Computed values

Compound & Symmetry & System & Theory & Result \\
\hline
ordered ZnS$_{0.5}$Te$_{0.5}$ & R3m & -0.5% uniaxial strain parallel to [0001] & Stillinger-Weber (force field) & E$_{strain}$ 0.184 meV/atom; axial stress under uniaxial loading (tensile positive) -0.489 GPa \\
α-Li$_{2}$O & - & applied [001]–[110] shear of +2.25% & PET-OMat-S (machine-learned potential) & E$_{strain}$ 0.753 meV/atom; shear stress σ$_{s}$ 1.323 GPa \\
B2NP & Cm & +0.75% uniaxial strain along [010] & GFN1-xTB (tight binding) & E$_{strain}$ 0.800 meV/atom; axial stress under uniaxial loading (tensile positive) 3.517 GPa \\
rocksalt NbC & - & +1.5% uniaxial deformation along [001], cell otherwise fixed & SevenNet-0 (machine-learned potential) & E$_{strain}$ 4.320 meV/atom; axial stress under uniaxial loading (tensile positive) 7.917 GPa \\
AlB2-type YB2 & P6/mmm & -2.4% biaxial strain in the (0001) plane & MACE-MPA-0 (machine-learned potential) & E$_{strain}$ 17.31 meV/atom; mean in-plane stress (negative in compression) -9.891 GPa \\
ordered Si$_{0.5}$Sn$_{0.5}$ & P$\bar{6}$m2 & (0001) plane strained biaxially by -2.4% & LDA & E$_{strain}$ 15.38 meV/atom; mean in-plane stress (negative in compression) -4.018 GPa \\
MgZnO2 & P-6m2 & +2% uniaxial strain along [1-100] & GGA-PBE & E$_{strain}$ 1.336 meV/atom; axial stress under uniaxial loading (tensile positive) 1.995 GPa \\
Cu & - & under biaxial strain of +2.25% in the (001) plane, other dimensions fixed & MEAM (force field) & E$_{strain}$ 10.43 meV/atom; mean in-plane stress (negative in compression) 5.962 GPa \\
O3-NaScO2 & R-3m & +2% biaxial strain in the (0001) plane, other dimensions held & GGA-PBEsol & E$_{strain}$ 9.198 meV/atom; mean in-plane stress (negative in compression) 6.407 GPa \\
rutile SnO$_{2}$ & - & +0.5% uniaxial strain parallel to [001] & rigid-ion Morse (force field) & E$_{strain}$ 0.329 meV/atom; axial stress under uniaxial loading (tensile positive) 1.749 GPa \\
Al & - & (001) plane strained biaxially by +0.75% & PET-MAD-S 1.6 (machine-learned potential) & E$_{strain}$ 0.464 meV/atom; mean in-plane stress (negative in compression) 0.671 GPa \\
HfSiC$_{2}$ & P$\bar{4}$m2 & under biaxial strain of +1.5% in the (001) plane, other dimensions fixed & LAK & E$_{strain}$ 6.702 meV/atom; mean in-plane stress (negative in compression) 5.399 GPa \\
ordered Ge$_{0.25}$Si$_{0.75}$ & P$\bar{4}$m2 & (110) plane strained biaxially by +3.6% & r²SCAN & E$_{strain}$ 27.08 meV/atom; mean in-plane stress (negative in compression) 5.616 GPa \\
SnSi5 & I-4m2 & +3% biaxial strain in the (001) plane & r²SCAN & E$_{strain}$ 18.40 meV/atom; mean in-plane stress (negative in compression) 4.251 GPa \\
MgO & Fm-3m & -1% biaxial strain in the (111) plane & PBE+D3(BJ) & E$_{strain}$ 2.376 meV/atom; mean in-plane stress (negative in compression) -4.108 GPa \\
SrAlSiH & P3m1 & -2.25% biaxial strain in the (0001) plane, other dimensions held & PET-OMat-S (machine-learned potential) & E$_{strain}$ 11.01 meV/atom; mean in-plane stress (negative in compression) -4.306 GPa \\
3C-SiC & - & -0.8% uniaxial strain parallel to [110] & MACE-MPA-0 (machine-learned potential) & E$_{strain}$ 0.850 meV/atom; axial stress under uniaxial loading (tensile positive) -3.230 GPa \\
nickeline (NiAs) & P6$_{3}$/mmc & -1.5% uniaxial strain parallel to [0001] & CHGNet 0.3.0 (machine-learned potential) & E$_{strain}$ 0.894 meV/atom; axial stress under uniaxial loading (tensile positive) -1.344 GPa \\
zinc-blende BeS & F-43m & +1.5% uniaxial strain along [111] & GGA-PBE & E$_{strain}$ 1.733 meV/atom; axial stress under uniaxial loading (tensile positive) 2.772 GPa \\
wurtzite ZnS & - & (11$\bar{2}$0) plane strained biaxially by -2% & Stillinger-Weber (force field) & E$_{strain}$ 5.576 meV/atom; mean in-plane stress (negative in compression) -2.435 GPa \\
ordered In$_{0.5}$Al$_{0.5}$P & P3m1 & (0001) plane strained biaxially by -0.8% & GFN1-xTB (tight binding) & E$_{strain}$ 1.334 meV/atom; mean in-plane stress (negative in compression) -1.133 GPa \\
ordered Sc$_{0.5}$Al$_{0.5}$N & P3m1 & (0001) plane strained biaxially by +0.8% & PW91 & E$_{strain}$ 1.101 meV/atom; mean in-plane stress (negative in compression) 1.709 GPa \\
BeCdSSe & P3m1 & under biaxial strain of -3.6% in the (0001) plane, other dimensions fixed & PET-OMat-S (machine-learned potential) & E$_{strain}$ 21.52 meV/atom; mean in-plane stress (negative in compression) -4.781 GPa \\
AuCu3-type YIn$_{3}$ & - & (001) plane strained biaxially by +1% & PET-OMat-S (machine-learned potential) & E$_{strain}$ 0.938 meV/atom; mean in-plane stress (negative in compression) 0.583 GPa \\
Mg3ZnO4 & I4/mmm & +3.6% biaxial strain in the (001) plane, other dimensions held & PET-OMAD-S+D3(BJ) (machine-learned potential) & E$_{strain}$ 27.49 meV/atom; mean in-plane stress (negative in compression) 11.65 GPa \\
Al$_{3}$P$_{2}$Sb & I$\bar{4}$m2 & (001) plane strained biaxially by +1.6% & PET-OMat-S+D3(BJ) (machine-learned potential) & E$_{strain}$ 3.364 meV/atom; mean in-plane stress (negative in compression) 1.403 GPa \\
zinc-blende InP & F-43m & +1.5% biaxial strain in the (111) plane & PET-OMAD-S (machine-learned potential) & E$_{strain}$ 4.756 meV/atom; mean in-plane stress (negative in compression) 1.971 GPa \\
BN & F$\bar{4}$3m & under biaxial strain of -4.5% in the (001) plane, other dimensions fixed & GFN1-xTB (tight binding) & E$_{strain}$ 78.87 meV/atom; mean in-plane stress (negative in compression) -52.45 GPa \\
rock-salt SrO & Fm-3m & -3% biaxial strain in the (001) plane & GGA-PBE & E$_{strain}$ 20.12 meV/atom; mean in-plane stress (negative in compression) -6.582 GPa \\
cubic BP & - & -1% uniaxial strain parallel to [110] & GFN1-xTB (tight binding) & E$_{strain}$ 1.244 meV/atom; axial stress under uniaxial loading (tensile positive) -3.375 GPa \\
ordered Sn$_{0.25}$Si$_{0.75}$ & P$\bar{4}$m2 & -0.8% uniaxial strain parallel to [100] & GFN1-xTB (tight binding) & E$_{strain}$ 0.374 meV/atom; axial stress under uniaxial loading (tensile positive) -0.683 GPa \\
cubic BAs & F$\bar{4}$3m & -0.75% uniaxial strain parallel to [110] & r²SCAN & E$_{strain}$ 0.810 meV/atom; axial stress under uniaxial loading (tensile positive) -2.461 GPa \\